supported Mo_3 cluster on bare TiN(100), lowest-energy isomer identified, without surface reaction; DFT (PBEsol) (remark: the same calculation in r2SCAN+rVV10 missed its lab check); average adatom–adatom binding energy per atom of the cluster, isolated-adatom reference (positive = attractive): 1.73 eV; single-atom removal energy, referenced to an isolated adatom on the surface: 2.33 eV; formation energy per metal atom (reference: bulk metal): 2.50 eV; mean adsorption energy per atom relative to free atoms (positive = exothermic): 4.62 eV
Ru_2 cluster on Si(110):H with each top-layer Si atom bonded to one H, minimum-energy geometry found, adsorbate–surface reaction allowed; r2SCAN+rVV10 (remark: this method missed its lab check; it reacts with the surface, and a lower structure may well be missing); average adatom–adatom binding energy per atom of the cluster, isolated-adatom reference (positive = attractive): 0.55 eV; formation energy per metal atom (reference: bulk metal): 1.63 eV; mean adsorption energy per atom relative to free atoms (positive = exothermic): 5.04 eV